Calculated properties

1. tetragonal Ti3In2 (P4/m, #83): r2SCAN maximum atomic magnetic moment μ_max 1.27 Bohr magnetons, saturation magnetization 0.00 T, unsigned degree of spin polarisation at E_F 0.00 %, energy by which FM order is favored over the best competing order -24 meV per magnetic atom
2. triclinic V(PO4)(OH) (P-1, #2): r2SCAN+U maximum atomic magnetic moment μ_max 0.84 Bohr magnetons, saturation magnetization 0.14 T, energy by which FM order is favored over the best competing order 1 meV per magnetic atom
3. orthorhombic TiSBr (Pmmn, #59): r2SCAN+D4 maximum atomic magnetic moment μ_max 0.53 Bohr magnetons, saturation magnetization 0.00 T, unsigned degree of spin polarisation at E_F 0.00 %, energy by which FM order is favored over the best competing order -16 meV per magnetic atom
4. trigonal V2Mn3Al (P-3m1, #164): r2SCAN maximum atomic magnetic moment μ_max 3.02 Bohr magnetons, saturation magnetization 0.59 T, unsigned degree of spin polarisation at E_F 58 %